DFT results

An In atom (bonded to 5 O at 2.04 to 2.24 Å) (the higher in coupling of 2 such) in amorphous InGaZnO4 cooled from the melt at 270 K/ps (defect-free, quenched sample 3) was studied in r²SCAN with semicore states (remark: such values missed their lab check, which had only other elements; a learned potential made the glass), where its ¹¹⁵In quadrupolar coupling constant C_Q equals 388 MHz.
Within HSE06 on r²SCAN geometries, an In atom (bonded to 5 O; 3.39 Å from the defect) at interstitial H (charge +1; as a hydroxyl; nearest metals Zn at 2.4 Å, In at 2.4 Å, In at 2.7 Å, In at 2.8 Å and In at 3.0 Å) in a-In–Ga–Zn–O with cation ratio In:Ga:Zn = 4:2:3 (remark: such values missed their lab check, which had only other elements; a learned potential made the glass) is found to have a ¹¹⁵In quadrupolar coupling constant C_Q of -101 MHz.
An In atom (bonded to 5 O at 2.10 to 2.26 Å) in a-In–Ga–Zn–O with cation ratio In:Ga:Zn = 2:2:1 (defect-free, quenched sample 8) was studied in r²SCAN (remark: such values missed their lab check, which had only other elements; a learned potential made the glass), where its ¹¹⁵In quadrupolar coupling constant C_Q equals 194 MHz and its ηQ equals 0.61.
Within r²SCAN, an In atom (bonded to 6 O at 2.07 to 2.41 Å) in a-In–Ga–Zn–O with cation ratio In:Ga:Zn = 3:1:2 (defect-free, quenched sample 4) (remark: such values missed their lab check, which had only other elements; a learned potential made the glass) is found to have a ¹¹⁵In quadrupolar coupling constant C_Q of 210 MHz and a ηQ of 0.68.